Computed values

* Cu-Au-Al compound Cu15AuAl4 (P4/mmm): r²SCAN mean Bader basin volume (Cu) 13.2 Å³, mean Bader basin volume (Au) 18.0 Å³, mean Bader basin volume (Al) 7.3 Å³